{"compound": "monoclinic ordered Ga₀.₃₇₅Al₀.₆₂₅P₀.₇₅As₀.₂₅", "space_group": "No. 6", "method": "r2SCAN+D3(BJ)", "calculated largest energy gap near the Fermi level [eV]": 1.674, "calculated energy of the lowest unoccupied state relative to the highest occupied state [eV]": 1.674}
{"compound": "triclinic sodium orthotitanate", "space_group": "No. 2", "system": "neutral oxygen vacancy (VO) (site 3 of 4), periodic cell with 36 atoms", "method": "HSE", "calculated largest energy gap near the Fermi level [eV]": 2.943, "calculated energy of the lowest unoccupied state relative to the highest occupied state [eV]": 2.148}
{"compound": "cubic indium phosphide", "space_group": "No. 216", "method": "r2SCAN+rVV10", "calculated largest energy gap near the Fermi level [eV]": 1.062, "calculated energy of the lowest unoccupied state relative to the highest occupied state [eV]": 1.062, "observed": "band gap = 1.41 eV (direct)"}
{"compound": "monoclinic MgCdZn₄O₆", "space_group": "No. 6", "method": "HSE", "calculated largest energy gap near the Fermi level [eV]": 2.253, "calculated energy of the lowest unoccupied state relative to the highest occupied state [eV]": 2.253}